* Y₂Ir₂In [Immm, orthorhombic], +1.5% isotropic strain within the (100) plane: SCAN D(E) averaged from about 0.2 eV below to about 0.2 eV above E_F 0.651 states/eV per atom
* CsBH4 [F-43m]: PBEsol mean atomic volume 15.7 Å³ per atom
* antifluorite lithium oxide, under biaxial strain of +2.4% in the (110) plane, other dimensions fixed: AM05 static ε_r 8.5 [experiment: unstrained Li2O (Fm-3m): static permittivity = 6 (at 7-15 GHz, before irradiation, microwave cavity perturbation)]
* L12 FePd3 [Pm-3m], at 10 GPa: r²SCAN mean atomic volume 13.7 Å³ per atom